DFT results

| Formula | Symmetry | System | Theory | Remark | E_vac − E_CBM [eV] | experimental value |
|---|---|---|---|---|---|---|
| GaInSe2 | R3m | freestanding sheet, N = 3 layers | PBE+D3 | doubtful | 4.41 | - |
| (110)-oriented monoclinic indium germanate surface | - | 16.0 Å thick layer | PBE | - | 5.88 | - |
| Ga2NAs | P3m1 | (11-20) surface, 9.0 Å film | HSE06 | - | 4.03 | - |
| (100)-oriented orthorhombic magnesium germanium nitride surface | Pna2_1 | 13.7 Å thick layer | HSE06@PBE | - | 2.95 | - |
| (100)-oriented B2AlN3 surface | I-4m2 | 8.2 Å thick layer | PBE0@PBE | - | 3.21 | - |
| (11-20)-oriented GeSi3 surface | R3m | 7.8 Å layer with hydrogen surface passivation | HSE06@PBE | - | 3.20 | - |
| (11-20)-oriented Zn2SrAsSb surface | P3m1 | 4.3 Å thick layer | PBEsol | - | 2.85 | - |
| β-Si3N4 | P63/m | (0001) surface, 7.2 Å film | HSE06@PBE | - | 3.32 | Si3N4 (amorphous): electron affinity 2.1 eV |
| Ge2AsP | Cm | freestanding sheet, N = 2 layers | revPBE+D3(BJ) | doubtful | 3.75 | - |
| PbGeS3 | P21/c | sheet, 2 layers | rev-vdW-DF2 | - | 4.23 | - |
| hexagonal diamond Si | P63/mmc | (11-20) surface, 3.8 Å film, hydrogen-capped | PBEsol | - | 2.65 | - |
| (100)-oriented orthorhombic barium hydride surface | - | 9.9 Å thick layer | SCAN | - | 1.78 | - |
| GaAlP2 | P3m1 | (11-20) surface, 5.8 Å film | HSE06@PBE | - | 4.32 | - |
| beta-gallium(II) sulfide | P6_3/mmc | freestanding sheet, 1 monolayer | r2SCAN+D3(BJ)-ATM | - | 3.65 | - |
| (11-20)-oriented Mg3SSeTe surface | P3m1 | 4.2 Å thick layer | r²SCAN | - | 2.89 | - |
| Hf2PS2Cl | Pm | freestanding sheet, N = 4 layers | r²SCAN | doubtful | 5.30 | - |
| AlBAsSb | R3m | (11-20) surface, 7.8 Å film | r2SCAN+D3(BJ) | - | 4.34 | - |
| (100)-oriented Ga2InAs3 surface | I-4m2 | 10.4 Å thick layer | RPBE | - | 3.77 | - |
| (10-10)-oriented AlGa5N6 surface | P31m | 14.3 Å thick layer | HSE06@PBE | - | 3.40 | - |
| cubic Cs3AlF6 | Fm-3m | (110) surface, 6.5 Å film | r²SCAN | - | 0.83 | - |
| (001)-oriented pseudobrookite magnesium dititanate surface | - | 15.0 Å thick layer | PBE | - | 3.95 | - |
| GaTe | - | sheet | HSE06@PBE | - | 3.65 | - |
| CaF2 (calcium fluoride) | - | film, in (010) orientation,, thickness ≈ 8 Å | r2SCAN+D3(BJ) | - | 1.98 | - |
| zircon-type LuPO4 | I41/amd | (110) surface, 7.2 Å film | PBEsol | - | 2.96 | - |